chalcopyrite AgInTe2, (110) slab, 6.8 Å thick layer by DFT-PBE => surface formation energy 0.23 J m-2
monoclinic GaInTe2 [Pm, #6], neutral point defect Va_In (site 3 of 3), 24-atom simulation cell, with respect to the elemental phases by PBE+D4 (remark: doubtful: it includes the strain energy of another functional's geometry) => defect formation energy 0.42 eV
tetragonal SiSnTe [P4/nmm, #129], point defect P_Te, 1/8 substitution by r²SCAN+rVV10+SOC => DOS within ~0.4 eV of EF 0.381 states/eV per atom
hexagonal MoN2Zr [P-6m2, #187], (11-20) slab, 7.5 Å thick layer by PET-MAD-S 1.6 (machine-learned potential) => surface formation energy 1.80 J m-2
tetragonal HfMgN2 [I-42d, #122], (110) slab, 8.6 Å thick layer by LAK => electron affinity (EA) 2.74 eV
InGa5N6 [R3], P substituting for N (site 2 of 4), 1 in 12 by SevenNet-l3i5+D3(BJ) (machine-learned potential) => substitution energy E_sub 1.59 eV
TiSi2-type Ge2Ti, (010) slab, 4.3 Å thick layer by DFT-PBEsol => electron work function 4.68 eV
rhombohedral CuTa [R-3m, #166], (11-20) slab, 8.3 Å thick layer by DFT-PBEsol => surface formation energy 2.19 J m-2
rock-salt ClLi, (110) slab, 20.0 Å thick layer by DFT-PBE => nearest-neighbor distance averaged over all atoms 2.490 Å, geometric slab thickness excluding atomic radii 18.27 Å, smallest interatomic separation 2.359 Å
rock-salt HfN [Fm-3m], W substituting for Hf, 25% W by DFT-PBEsol => DOS within ~0.4 eV of EF 0.388 states/eV per atom
4H-Au [P63/mmc, #194], (0001) slab, 7.2 Å thick layer by RPBE (remark: doubtful: it includes the strain energy of another functional's geometry) => surface formation energy 0.38 J m-2; vs experiment: Au (fcc, Fm-3m): mean surface energy = 1.4 J/m²
rhombohedral Ge2MgO6Zn [R3, #146], neutral point defect Mg_i, 40-atom simulation cell, with respect to the elemental phases by DFT-PBEsol => defect formation energy 1.94 eV
rhombohedral KO3RbSn2 [R-3m, #166], neutral point defect Va_K, 28-atom supercell by DFT-PBE => mean radial displacement of the defect's first coordination shell (positive outward) 0.180 Å, largest displacement magnitude among host-lattice atoms 0.180 Å
monoclinic AlInP2 [Cm, #8], (010) slab, 4.0 Å thick layer by PBE+D3(BJ) (remark: doubtful: it includes the strain energy of another functional's geometry) => surface formation energy 0.78 J m-2
CuPt-ordered Ga2PAs [R3m], (11-20) surface, 4.0 Å film by HSE06@PBE => electron affinity (EA) 3.39 eV
rhombohedral CHfNZr [R3m, #160] by PET-OMAD-S (machine-learned potential) => V/N 12.0 Å³/atom
tetragonal Co2Pd [I4/mmm, #139], (110) slab, 9.2 Å thick layer by DFT-PBEsol => surface formation energy 2.31 J m-2
orthorhombic Ge2HfRu2Sr [Pmn21, #31] by PET-OMat-S (machine-learned potential) => E_f -0.37 eV per atom
hexagonal MoS2Se2W [P-6m2, #187], point defect As_S, 1/8 substitution by PBE+D3(BJ) => cell parameter a 3.229 Å, c-axis lattice parameter 12.29 Å, average distance from the dopant site to its 3 nearest neighbors 2.543 Å, relative variation of the volume per atom -0.170 %
rhombohedral In2O3 by HSE06@PBE => theoretical lowest direct band-gap energy E_dir 2.695 eV; vs experiment: In2O3 (Ia-3): optical gap = 3.7 eV
monoclinic O4TiZr [Pc, #7], (010) slab, 10.0 Å thick layer by DFT-PBE => electron affinity (EA) 4.24 eV
orthorhombic CLi [Immm, #71], point defect B_C, doped at 1 in 16, biaxially strained by -1.5% in the (100) plane by mBJ => maximum local spin moment 0.613 μ_B
monoclinic Al6Cu2Mo2Ta [Cm, #8], neutral point defect Va_Al (next to 6 Al, 2 Cu, 3 Mo and 1 Ta), 33-atom simulation cell, with respect to the elemental phases by PET-MAD-S 1.6 (machine-learned potential) => defect formation energy 2.31 eV
tetragonal O6Pb2RuTa [P4/mmm, #123] by DFT-PBEsol => V/N 12.7 Å³/atom
Heusler Co2FeSi, neutral point defect Va_Fe, 32-atom supercell by revPBE => total spin magnetic moment of the cell 36.96 μ_B, maximum local spin moment 2.697 μ_B
orthorhombic GeSi [Imm2, #44], (110) slab, d_slab = 10.3 Å, hydrogen termination by DFT-PBE => IP 4.52 eV
monoclinic CuGaO8W2 [P2, #3], neutral point defect Va_W (6-fold site), 24-atom supercell by PBEsol0 => theoretical energy gap between occupied and unoccupied states 1.894 eV, total spin magnetic moment of the cell 2 μ_B, maximum local spin moment 0.853 μ_B
Ba2Sr2IrRhO8 [Amm2] by DFT-PBEsol => V/N 14.2 Å³/atom
trigonal AsEuPZn2 [P3m1, #156], (11-20) slab, 8.2 Å thick layer by DFT-r2SCAN => maximum local spin moment 6.581 μ_B
trigonal CHf2N2Ti [P3m1, #156], neutral point defect Va_Ti, 24-atom simulation cell, with respect to the elemental phases by DFT-PBEsol => defect formation energy 5.18 eV
tetragonal Co3Ru2Si5 [P4/mmm, #123], point defect Ir_Co (14-fold site), 1/12 substitution by DFT-PBEsol => cell parameter a 2.876 Å, c-axis lattice parameter 13.74 Å, average distance from the dopant site to its 14 nearest neighbors 2.639 Å, relative variation of the volume per atom 1.383 %
Zn4S3Se [Cm] by DFT-PBE => cell parameter a 12.93 Å, b lattice parameter 3.897 Å, c-axis lattice parameter 6.750 Å, density ρ 4.332 g/cm3, nearest-neighbor distance averaged over all atoms 2.367 Å, conventional unit cell angle β 100.0 degrees